First-principles data

HSEsol gives a Cl atom occupying a Se lattice site (Cl(Se)) in SnSSe (No. 186) (dopant: Cl, 25%) (remark: doubtful) a net spin magnetization integrated over the cell of 0.037 μ_B and a highest spin moment of any atom of 0.011 μ_B.
SCAN+rVV10 predicts that the (110) surface of TiMo3 (Fm-3m) (6.6 Å film) (remark: doubtful: it includes the strain energy of another functional's geometry) has a surface energy σ of 3.07 J/m^2.
DFT-HSE06 predicts that a (11-20)-oriented Au3In3BiSb2 surface (No. 156) (d_slab = 9.3 Å) has a theoretical band gap of 0.00 eV.
DFT-PBEsol predicts that La8As5S3 (No. 166) has an average DOS within approximately ±0.4 eV of the Fermi level of 0.347 states/eV per atom, a modulus of rigidity (Hill average) of 44.21 GPa, a Hill-averaged Young's modulus of 111.4 GPa, a C11 of 133.8 GPa, a C12 of 41.04 GPa and a C13 of 58.05 GPa.